DFT results

A sulfur-on-nitrogen substitution (site 4 of 4) in Ta2Nb4VN7 (P-6m2, No. 187) (x_S = 14.3%) was studied in PBEsol, where its theoretical E_LUMO − E_HOMO equals 0.000 eV.

A lead-on-indium substitution in InGa7Se6S2 (P3m1, No. 156) (substitution level 1/4) was studied in LDA (remark: doubtful: the moment doesn't fit the electron count, so bands are partly filled on this k-mesh), where its theoretical E_LUMO − E_HOMO equals 0.000 eV.

Within DD-PBE0, a neutral Br-on-Nb antisite in Fr2NbSeBr5 (I4mm) (36-atom cell) is found to have a theoretical E_LUMO − E_HOMO of 2.100 eV.

A ruthenium-on-tungsten substitution in scheelite-type barium tungstate (substitution level 1/4) was studied in HSE06, where its theoretical E_LUMO − E_HOMO equals 2.533 eV, its total spin magnetic moment of the cell equals 2 μB and its largest single-site spin moment (m_max) equals 0.950 μB.